Simulation summary

NiAsO3 (space group P1) was studied in r2SCAN+U, where its free path beyond which half of the heat is carried at 300 K by the Boltzmann equation in r2SCAN+U equals 40.9 nm, its share of the heat-carrying phonons' scattering that is by four-phonon collisions at 300 K by the Boltzmann equation in r2SCAN+U equals 5.1 % and its share of the lattice thermal conductivity in r2SCAN+U at 300 K that is left in grains of 50 nm equals 54 %.